Rh growth on Rh(111) by thermal ALD with (1,3-cyclohexadiene)(ethylcyclopentadienyl)rhodium followed by CH3CH2OH, doses: 10 Pa for 2 s then 100 Pa for 10 s, with 5 s purges, chd: 1,3-cyclohexadiene / a mean-field microkinetic model on r2SCAN+rVV10//rev-vdW-DF2 (worse than guessing on published processes) (remark: this model missed its lab check; the model has no sink for the precursor's carbon, so any that stays limits growth; the slab's lower magnetic state isn't used; no growth of Rh, with solid C favoured; that may be false, as this functional puts deposition too far uphill) / net Rh GPC at 100 °C: 0.00 atoms/nm² / net Rh GPC at 200 °C: 0.00 atoms/nm² / net Rh GPC at 300 °C: 0.00 atoms/nm² / net Rh GPC at 400 °C: 0.00 atoms/nm²